Calculated properties

At the r2SCAN+rVV10 shifted to the HSE06 gap level, Tl2PdI4 [P4/mmm, tetragonal] shows a refractive index at long wavelengths of 2.38, an electronic permittivity of 5.65, a refractive index at 589 nm of 2.62, a birefringence at long wavelengths of 0.295, a birefringence at 589 nm of 0.477 and an onset of direct absorption at 1 per μm of 2.46 eV.
According to r2SCAN+rVV10 shifted to the HSE06 gap, C6H6S6 [P21/c, monoclinic] has a refractive index at long wavelengths of 2.06, an electronic permittivity of 4.22, a refractive index at 589 nm of 2.13, a birefringence at long wavelengths of 0.325, a birefringence at 589 nm of 0.389 and a Abbe number of 18.